Calculated properties

Task: estimate the r2SCAN result for monolayer CuInP₂Se₆ in the CuInP₂S₆ structure (at -4% biaxial strain, relaxed from a polar start, dipole pointing down) (remark: the same calculation in r2SCAN+rVV10 missed its lab check).
Answer: z of the mobile cation relative to the layer's middle 1.289 angstrom